Calculated properties

Formula, Functional, Remark, Migration barrier of the pair of substitutional Sb and a vacancy on Ru sites (along [1-100]) [eV], Migration barrier of the pair of substitutional Sb and a vacancy on Ru sites (along [11-2-3]) [eV]
Sb migration along the hcp Ru (11-22)[1-100] symmetric tilt GB, RPBE, the same calculation in r2SCAN missed its lab check, 2.03, 1.69